aqueous [Ce(C5H7O2)(H2O)7]²⁺, tricapped trigonal prismatic, doublet, ligand bound by 2 carbonyl O; ligand, in any protonation state: acetylacetonate | B3LYP-D4/C-PCM with no outer waters | shortest bond length from Ce to the ligand's carbonyl O 2.409 Å | longest bond length from Ce to the ligand's carbonyl O 2.445 Å | shortest bond length from Ce to water 2.615 Å | longest bond length from Ce to water 2.657 Å
ceria (CeO2), C_{i} | HSE06 (remark: a lower state may be missing; this method missed its lab check on levels) | zero phonon line (hole capture at charge +3) 2.63 eV | relaxation energy (hole capture at charge +3) 0.93 eV | mean phonon energy (hole capture at charge +3) 74 meV | lower bound on the Huang Rhys factor (hole capture at charge +3) 12.6 | classical barrier to nonradiative capture (hole capture at charge +3) 0.78 eV | emission peak if radiative (hole capture at charge +3) 1.70 eV
MoN [Pnma], Ru_{N} | r2SCAN | Bader charge of Ru -0.61 e | magnetic moment of Ru 0.0 μB | relaxation volume 13.8 Å³ | shortest Ru-Mo distance 2.29 Å | shortest Ru-N distance 2.87 Å
the gas-phase dissociation SiF3(acac)⁺ (rearranged) → SiF3 + acac⁺ (rearranged), acac: acetylacetonato | ωB97M-V//ωB97X-D3(BJ) (remark: not checked against measurements) | dissociation energy at 0 K 3.73 eV
amorphous Si3N4 with 4.3 NH2 and 4.3 NH per nm², reaction [CHO2]* + Ru(EtCp)2 → EtCp* + [CHO2]Ru(EtCp) (Ru(EtCp)2 = bis(ethylcyclopentadienyl)ruthenium) at a full inhibitor layer of HCOOH (bound by HCOOH + NH2* → CHO2* + NH3; 4.3 per nm²), less one molecule per cell,, 1.16 nm² cell | ωB97M-V//r²SCAN+rVV10 (remark: not checked against measurements; its edge-sharing tetrahedra may be unusually reactive; one patch of a glass that a learned potential made; the slab has a lower form) | reaction energy (from the separated reactants to the adsorbed products) 2.27 eV | reaction energy (from the separated reactants to the separated products) 2.83 eV
amorphous InGaZnO_x (In/Ga/Zn molar ratio 1/3/6), Zn atom (bonded to 4 O and 1 H; to 5 O without the defect; 2.20 Å from the defect) at an O vacancy holding one H (charge -1; as H on metal; the missing O was bonded to 2 Ga and 2 Zn; nearest metals Ga at 1.8 Å, Ga at 2.2 Å, Zn at 2.4 Å, Zn at 2.6 Å and Zn at 2.9 Å) | r2SCAN (remark: such values missed their lab check; a learned potential made the glass; metals trap two of the electrons, and in HSE06 such forms are almost never as stable as charge +1) | quadrupole coupling C_Q of ⁶⁷Zn -21.0 MHz | field-gradient asymmetry η 0.37
CsCl-type NiAl, Y_{Al} | r2SCAN (remark: not checked against measurements) | isotropic principal value of the elastic dipole (positive if it expands the crystal) 16.2 eV
Li5Ni3N3 [P-62m], crystal structure from r2SCAN | PBEsol + Boltzmann transport with a constant relaxation time (remark: the same calculation in r2SCAN missed its lab check on Hall coefficients for a constant mean free path; a component's sign depends on the scattering that is assumed; so anisotropic that a polycrystal's value can lie far from the mean; numerically unsure, as it hardly conducts in one direction) | ordinary weak-field Hall coefficient at 295 K (negative if electron-like) (field along a) -0.584 ×10⁻¹⁰ m³/C | ordinary weak-field Hall coefficient at 295 K (negative if electron-like) (field along c) -20.3 ×10⁻¹⁰ m³/C | ordinary weak-field Hall coefficient at 295 K (negative if electron-like) (averaged over directions) -7.14 ×10⁻¹⁰ m³/C